r2SCAN run on LiFeS2 (I41/amd) finished: net magnetic moment = 0.8 μB per atom
PET-OMat-S (machine-learned potential) run on Mn2Ir (C2/m) finished: formation energy = -0.2 eV per atom
r2SCAN run on NiOZr3 (No. 63), (010)-plane biaxial strain: +0.75% finished: longest distance from Ni to its first shell of neighbours = 2.661 Å, strain normal to the (010) plane = -0.603 %
HSE06 run on AsLi2S4Tl (No. 121), (100) biaxial strain, ε∥ = +1.5%, ε⊥ = 0 finished: computed band gap = 2.5 eV
PBEsol run on Ag2Fe6PdPt (No. 99), cell parameters taken from Fe6PtPdNi2 (remark: doubtful) finished: spin polarisation near the Fermi level = -29.63 %
GW (G0W0@PBEsol) run on L10 IrNb, under uniaxial strain of +2% in the [001] direction finished: density of states within about 0.2 eV of the Fermi level = 0.833 states/eV per atom, mean Fermi velocity = 6.320 10⁵ m/s
PBEsol run on Si3Ti2V (No. 38), (010)-plane biaxial strain: +1% finished: density of states within about 0.2 eV of the Fermi level = 0.643 states/eV per atom, energy relative to the unstrained cell = 1.788 meV/atom, mean in-plane stress, positive in tension = 2.135 GPa
HSE06 run on Cu4MoNi3 (No. 115), cell parameters taken from CoNi3Cu4 finished: density of states within about 0.2 eV of the Fermi level = 0.497 states/eV per atom